Computed values

* Dy2TeS2 (Immm): HSE (remark: without LO-TO splitting) highest-frequency Γ mode without LO–TO splitting 304 cm⁻¹
* MgFeGe2O6 (C2/c): r2SCAN+U (remark: without LO-TO splitting) highest-frequency Γ mode without LO–TO splitting 834 cm⁻¹